DFT results

Task: estimate the r²SCAN+rVV10 with HSE06 band edges result for Al vacancy in AgMg2AlSe4 (space group I-42m) (remark: further charges may be stable).
Answer: charge-state transition level (2-/3-) referenced to the VBM 2.40 eV and charge-state transition level (2-/3-) under the CBM 0.51 eV